First-principles data

KNa2NiO2 [I4/mmm]
functional: r2SCAN
average Bader volume per K atom: 20.6 Å^3
average Bader volume per Na atom: 8.8 Å^3
average Bader volume per Ni atom: 23.2 Å^3
average Bader volume per O atom: 17.8 Å^3